DFT results

TASK gives Na3NbO8 [I-42m, tetragonal] a computed electronic band gap of 3.8 eV.
vdW-DF3-opt2 predicts that HfPtCuIn [F-43m] has a D(E) averaged from about 0.2 eV below to about 0.2 eV above EF of 0.385 states/eV per atom and a mean Fermi velocity ⟨vF⟩ of 4.877 10⁵ m/s.
r2SCAN+D3(BJ) predicts that GeO [Pmma, orthorhombic] has a D(E) averaged from about 0.2 eV below to about 0.2 eV above EF of 0.022 states/eV per atom.
r²SCAN gives In2O3 [C2/m, monoclinic] a shortest center-to-vertex distance in the O coordination polyhedron of 2.085 Å and a maximum distance from O to its first-shell neighbors of 2.395 Å.
PBEsol gives cassiterite (SnO2) (-0.75% biaxial strain in the (100) plane) an effective mass of electrons of 0.19 m_e. Experimentally, unstrained SnO2 (P42/mnm) has an electron mass of 0.3 m_e (density-of-states).
rVV10 gives Sb4TeSe3Cl4 [P3m1, trigonal] (-1.6% biaxial strain in the (0001) plane) an effective mass of electrons of 0.21 m_e.
PBEsol predicts that MgFeCl6 [R-3, rhombohedral] (spins alternating (0001) planes) has a theoretical density of 3.033 g/cm³ and a mean nearest-neighbor separation of 2.264 Å.
LDA predicts that Cd2ZnTe3 [Immm, orthorhombic] (remark: doubtful: it includes the strain energy of another functional's geometry) has a formation enthalpy of -0.1 eV/atom.
HSE06 gives K2Ga2As3 [P2_1/c, monoclinic] (+2.25% uniaxial strain along [100], other dimensions held) a mean nearest-neighbor separation of 2.712 Å, a shortest center-to-vertex distance in the K coordination polyhedron of 3.199 Å and a maximum distance from K to its first-shell neighbors of 3.798 Å.
vdW-DF-cx gives La2Pd2Au3 [C2/m, monoclinic] (-0.75% biaxial strain in the (010) plane) a D(E) averaged from about 0.2 eV below to about 0.2 eV above EF of 0.447 states/eV per atom.
r2SCAN+rVV10 gives AlGa3Sn4Te4 [Pm, monoclinic] a formation enthalpy of -0.2 eV/atom.
v2-sregTM gives SnHg3S4 [P-43m, cubic] (+2% biaxial strain in the (001) plane) a computed lowest direct bandgap of 1.076 eV.